reaction 1/2 [RhCl(CO)2]2(g) + 2 AlI3(g) → RhAl(s) + AlClI2(g) + 2 CO(g) + 2 I2(g) by RPBE//rev-vdW-DF2 (remark: this method missed its lab check, putting depositions too far uphill) => reaction free energy at 300 °C with each gas at 1 bar 0.36 eV, reaction free energy at 400 °C with each gas at 1 bar 0.05 eV